DFT results

- glassy Ta2O5, reaction Ta-O + H2 → Ta-H + H-O of one molecule with one Ta-O bond, at one 2.02 Å bond picked as typical, with the attacked Ta bonded to 6 O, and the leaving O to 2 Ta at an angle of 167° to the bond, before the molecule comes: r2SCAN+rVV10 (remark: a learned potential made the glass) Bader charge on the attacked Ta atom 2.99 e, net atomic charge of the leaving O from Bader analysis -1.13 e